Task: estimate the WC result for Co2GaGe (Fm-3m) (+2.25% uniaxial strain along [111], other dimensions held).
Answer: orbital moment of the most magnetic element 0.027 μB

Task: estimate the LDA result for Zr2VMnGe2 (P-4m2).
Answer: orbital moment of the most magnetic element 0.023 μB and Poisson's ratio (Hill average) 0.322